formula  symmetry  case  method  cell volume per atom [Å3/atom]
FeYSr2O6  No. 225  -  PBEsol+U  12.8
Zn3Mg3S2Se4  No. 156  pressure: 2 GPa  HSE06  22.7
AlAu3Mn2  No. 99  -  PET-OMat-S (machine-learned potential)  16.5
Al5Mn2Mo  No. 139  -  PBEsol  13.8